Computed values

Calculations on the reaction Hf(hfac)* + 3 F* → Hf vacancy + HfF3(hfac)(g) at a top Hf atom (originally bonded to 5 F and 1 O) on non-crystalline HfO2 with 6.7 F atoms per square nanometre (in-plane supercell area: 1.19 nm2) with ωB97M-V//r2SCAN+rVV10 (remark: not checked against measurements; a state may be metastable; one patch of a glass that a learned potential made; the surface is metastable, as it has a lower form) yield an energy required for desorption of the etch product of 4.99 eV.
With B2GP-PLYP-D3(BJ)//ωB97X-D3(BJ), we obtain for the dipolar dissociation (DD) channel e⁻ + HfF(OH)2 → F⁻ + [Hf(OH)2]⁺ + e⁻ (gas phase) (remark: not checked against measurements) an Eth (thermochemical, 0 K) of 9.86 eV.
Calculations on one NO molecule in a-SiCN:H with 39 at.% H (modeled as Si36N22C28H54) (at the bottleneck of one simulation cell, centered 1.97 Å from the nearest atom of the unperturbed glass, shortest guest–host contact N···H 2.09 Å) with rev-vdW-DF2 on r2SCAN+rVV10 geometries (remark: not checked against measurements; the glass is a bond-switching model; the search can miss sites where the gas takes an electron or reacts) yield an energy barrier for permeation from the gas phase to the highest saddle point on the most favourable path through the glass of 0.22 eV and a percolation barrier for diffusion through the glass, measured from the deepest site of 0.46 eV.
Calculations on Mo(CO)6 adsorbed on a full inhibitor layer of butylamine (bound by BuNH2 → C4H11N*; 1.7 per nm²) on amorphous Si3N4 with 4.3 NH2 and 4.3 NH per nm² (1.16 nm² cell, gas at 10 Pa) with transition-state theory on r2SCAN+rVV10 (remark: not checked against measurements; one patch of a glass that a learned potential made; the slab has a lower form; with estimated vibrations) yield a log10 θ_mol,eq (fractional, non-reactive) at 250 °C of -7.7.
Calculations on the reaction Ru(tmm)(CO)3 → Ru(tmm)(CO)2* + CO* (Ru(tmm)(CO)3 = tricarbonyl(trimethylenemethane)ruthenium) at a full inhibitor layer of acetic acid (bound by AcOH → C2H3O* + O* + ½ H2; 3.9 per nm²) on bare Mo(110) (1.54 nm² cell) with rev-vdW-DF2//r2SCAN+rVV10 (remark: not checked against measurements) yield a ΔE, separated reactants → adsorbed products of -0.38 eV.
With CCSD(T)//ωB97X-D3(BJ), we obtain for the gas-phase dissociative ionization e⁻ + AlMe2(nPr) → AlMe2⁺ + nPr + 2 e⁻ (remark: not checked against measurements) an Eth (thermochemical, 0 K) of 9.52 eV.
With r2SCAN+rVV10, we obtain for the anatase polymorph of TiO2 (biaxially strained (001) film, ε = -3%, space group I41/amd) (remark: not checked against measurements) a strain energy with respect to the stress-free structure of 57.1 meV per formula unit and an average in-plane stress (tensile positive) of -8.8 GPa.
Calculations on the gas-phase dissociative ionization e⁻ + RuCpMe(CO) → RuCp(CO)⁺ + CH3 + 2 e⁻ with B2GP-PLYP-D3(BJ)//ωB97X-D3(BJ) (remark: not checked against measurements) yield an Eth (thermochemical, 0 K) of 8.97 eV.
Calculations on N-substituted 4H-SiC (P63mc, 2.78% of C atoms replaced, dopant density 1.3×10²¹ cm⁻³) (charge-neutral periodic doping, hexagonal site bonded to 4 silicon atoms, cell fixed to the undoped r2SCAN lattice, dopant site symmetry 3m, no spin-orbit interaction) with TASK on r2SCAN geometries (remark: not checked against measurements; another form is close in energy, and other methods may prefer it) yield a height of the Fermi level above the conduction band bottom in the undoped crystal with the same free-electron density and a uniform neutralising background of 0.433 eV.
With r2SCAN meta-GGA, we obtain for an In atom (bonded to 5 O; 2.68 Å from the defect) at an O vacancy holding one H (charge -1; as H on metal; the missing O was bonded to 1 In, 1 Ga and 1 Zn; nearest metals Zn at 1.5 Å, Ga at 1.9 Å, In at 2.2 Å, Zn at 2.7 Å and In at 3.1 Å) in InGaZnO4 (amorphous, low density, 5.24 g/cm³) (remark: not checked against measurements; a learned potential made the glass; metals trap two of the electrons, and in HSE06 such forms are almost never as stable as charge +1; without the cell's charged background, about 0.2 eV higher per unit of positive charge; with the core hole its sign may differ) an In 1s binding energy shift in the initial-state approximation, relative to the In mean in the pristine film of -0.33 eV and a change in the atom's initial-state In 1s binding energy on introducing the defect of -0.15 eV.
With DFT-LDA, we obtain for antipolar orthorhombic (Pbca) Hf0.5Zr0.5O2 with Y on 12.5% of the cation sites, Ce on 6.25% of the cation sites and compensating vacancies on 3.12% of the O sites (stress-free, one quasi-random Hf13Zr13Y4Ce2O62 cell) a pseudocubic short-axis length of 5.053 angstrom, an intermediate pseudocubic lattice parameter of 5.094 angstrom and a longest pseudocubic lattice parameter of 5.216 angstrom.
With scalar-relativistic r2SCAN, we obtain for an isolated neutral O–Re atom pair (lowest electronic state found, unrestricted calculation) a ⟨S²⟩ at 1.1 Å of 0.76, a ⟨S²⟩ at 1.2 Å of 0.76, a ⟨S²⟩ at 1.3 Å of 0.76, a ⟨S²⟩ at 1.4 Å of 0.77 and a ⟨S²⟩ at 1.5 Å of 0.78.
With r2SCAN-D4/SMD//B3LYP-D4 with no outer waters, we obtain for the aqueous conversion of [WO2(C2H3O2)(OH)3]²⁻ (distorted octahedral, singlet, ligand bound by 1 carboxyl O) to [WO3(C2H3O2)(OH)]²⁻ (trigonal bipyramidal, singlet, ligand bound by 1 carboxyl O) (balanced by liquid water; ligand, in any protonation state: acetate) (remark: not checked against measurements) a standard Gibbs energy change at 25 °C of -16.6 kJ mol⁻¹.
With r2SCAN-D4//ωB97X-D3(BJ), we obtain for vapor-phase SiH2 insertion into a bond of CrO2Cl2 producing CrO2(SiH2Cl)Cl (remark: the same calculation in ωB97M-V missed its lab check on transition metals' reaction enthalpies; a species has a lower, rearranged form) a ΔHr(T = 298 K) of -267.3 kJ mol⁻¹.
Calculations on Ni diffusion by exchange with a vacancy in TaC (space group Fm-3m, no. 225) (C sublattice, paired with V_C, rich limits at the elemental references or the onset of spontaneous vacancy formation, other compounds not considered) with optB86b-vdW on r2SCAN geometries (remark: the same calculation in r2SCAN missed its lab check; diffusion in real samples may be far faster) yield an activation energy of diffusion with equilibrium vacancies, Ta-rich of 2.68 eV and an activation energy of diffusion with equilibrium vacancies, C-rich of 3.28 eV.
With r2SCAN+rVV10, we obtain for t-phase (P42/nmc) ZrO2 with Y and Ge dopants on 6.25% and 3.12% of the cation sites and compensating vacancies on 1.56% of the O sublattice (cell and ions relaxed to zero stress, single Zr29Y2GeO63 SQS cell) (remark: this method missed its lab check) an average clamped static dielectric constant of 34.2, a smallest principal static relative permittivity, strain-clamped of 21.7, a middle eigenvalue of the static dielectric tensor at fixed strain of 38.3 and a highest principal static relative permittivity at constant strain of 42.5.
With r2SCAN+rVV10, we obtain for wurtzite-type GaN with scandium substituted on 37.5% of the cation sites (cell and ions relaxed to zero stress, single Ga30Sc18N48 SQS cell) a volume per cation of 24.70 Å^3, a unit-cell c/a ratio of 1.566 and a mean u parameter of 0.3878.
Calculations on an O vacancy in a stack of monoclinic HfO2(001) between Ti3AlC(001) electrodes (2.0 Å from the electrode's outer plane at interface 2, at a site bonded to 1 Al + 2 Hf, 7.5×10¹³ per cm²) with LAK (remark: one site in one model) yield a number of electrons transferred from the defect to the electrode (Bader) of 0.65.
Calculations on the decomposition of adsorbed HCHO to adsorbed CH2 and adsorbed O on silicon-terminated CoSi2(111) with 16.1 preadsorbed silicon atoms per square nanometer (periodic surface cell of 1.12 square nanometres) with harmonic transition-state theory on optB88-vdW//rev-vdW-DF2 (remark: the same calculation in rev-vdW-DF2 missed its lab check on clean surfaces' barriers) yield a lg(k_fwd/s⁻¹) at 200 °C of 2.1, a lg(k_fwd/s⁻¹) at 300 °C of 4.2, a lg(k_fwd/s⁻¹) at 400 °C of 5.6, a log10 of the backward rate constant in site⁻¹ s⁻¹ at 300 °C and unit coverages of 6.1 and a log10 of the reactive sticking coefficient at 300 °C of -0.7.
With RPA@PBEsol//r2SCAN+rVV10, we obtain for aniline adsorbed on amorphous SiO2 with 4.1 Si-CH3 per nm² (associative (non-dissociative) adsorption at 0.69 nm⁻²) (remark: not checked against measurements; one small patch, and a learned potential made the glass) an E_ads (negative for stable adsorption) of -0.61 eV.
Calculations on the reaction NH3(g) + CH3* → NH2* + CH4(g) (exchange with a surface group; the molecule's H atom bonds to the surface group's C atom, and the rest of the molecule stays on the surface) at a surface Ga atom on otherwise hydrogen-covered GaN (0001) face with a single Sc atom incorporated at the closest equivalent outermost-layer site not directly bonded to the reaction center (three-quarters of the surface atoms H-terminated, an adjacent Ga among them, A = 1.05 nm² per cell) with rev-vdW-DF2//r2SCAN+rVV10 (remark: not checked against measurements; includes a rearrangement after desorption; the surface rearranged as it relaxed) yield a desorption energy E_des (gaseous product) of -0.23 eV.
Calculations on one impact of a neutral 8 eV He atom on adsorbate-free W(100) (incident along the normal, on a line that passes 1.18 Å from W at the top and 1.37 Å from W 1.5 Å below the top, slab at 0 K) with r2SCAN molecular dynamics (remark: one trajectory, not a mean) yield an E_kin of the remaining atoms at the final time step (124 fs) of 0.39 eV, a change in potential energy ΔU at the end of the trajectory, t = 124 fs of 0.59 eV and an energy lost to the surrounding solid (modeled as damping) by the end of the simulation at 124 fs of 0.09 eV.
Calculations on the reaction Ru(chd)(CO)3* → Ru(cyclo[CH2CHCHCHCHCH])(CO)3* + H* on Ru(10-11) (chd: 1,3-cyclohexadiene) with harmonic transition-state theory on RPBE//rev-vdW-DF2 yield a lg(k_fwd/s⁻¹) at 200 °C of 9.9, a lg(k_fwd/s⁻¹) at 300 °C of 10.4, a lg(k_fwd/s⁻¹) at 400 °C of 10.8, a log10 of the backward rate constant in site⁻¹ s⁻¹ at 300 °C and unit coverages of 6.3 and a log10 of the reactive sticking coefficient at 300 °C of 0.0.
Calculations on In–P hydrolysis (cluster: In(OH)2(H2O)-PH2, model for: InP, reagent and solvent: water) (hydrolysis in pure water, 4 additional explicit water molecules) with LC-ωPBE-D3(BJ)/SMD//B3LYP-D4 (remark: this method missed its lab check; the change with temperature is unreliable; rough, as its top isn't a saddle; the metal has fewer neighbors than in many solids, so may react far more easily than its film; the metal may hold too few waters; ωB97M-V's barriers on metals are below measured ones) yield a log10(k_Eyring/s⁻¹) per bond at 80 °C in pure water of -4.0 and a log10(k_Eyring/s⁻¹) per bond at 160 °C in pure water of -2.6.